First-principles data

1. hexagonal AlYAg (P63/mmc, No. 194): HSE06 density of electronic states g(E) within roughly 0.2 eV on either side of the Fermi level 0.538 states/eV per atom, Voigt–Reuss–Hill shear modulus 49.56 GPa, Young's modulus (Voigt–Reuss–Hill average) 121.8 GPa, C11 165.4 GPa, C12 49.20 GPa, C13 42.38 GPa
2. RbCu4S3 (P4/mmm): PET-OMAD-S (machine-learned potential) (remark: without LO-TO splitting) highest phonon wavenumber at q = 0 (without LO–TO splitting) 289 cm-1
3. tetragonal ZnAg2SiSe4 (I-4, No. 82): r2SCAN+rVV10 calculated minimum direct energy gap 1.346 eV
4. orthorhombic VNbO5 (Ama2, No. 40), biaxial ε_∥ = +1.2%, (001) plane: PBEsol strain energy 0.942 meV/atom, average in-plane stress (tensile positive) 0.633 GPa
5. orthorhombic antimony trifluoride (Ama2, No. 40): MACE-MPA-0+D3(BJ) (machine-learned potential) softest optical mode frequency at q = 0 (negative if unstable) 63.95 cm-1
6. tetragonal Au2MgSc (P4/mmm, No. 123): AM05 (remark: doubtful) average v_F 6.423 10⁵ m/s
7. rhombohedral TaSc2LiO6 (R3, No. 146): optPBE-vdW atomic volume 11.8 Å3/atom
8. monoclinic Au2ZnGeS2Se2 (C2, No. 5): HSE12 calculated minimum direct energy gap 1.701 eV
9. cubic Hf3As4 (I-43d, No. 220): MS1 heat of formation -0.82 eV per atom
10. Zr2Ti2AsSb (I4mm): PBEsol heat of formation -0.87 eV per atom
11. monoclinic Mg5CaSe6 (C2/m, No. 12), under 4 GPa: HSE06 calculated minimum direct energy gap 3.582 eV
12. L10 MnIr, +0.75% [001] uniaxial strain: PBEsol+DMFT largest long-lived d-shell local moment in the paramagnetic state 3.045 μ_B, instantaneous d-shell moment (maximum over sites) 3.346 μ_B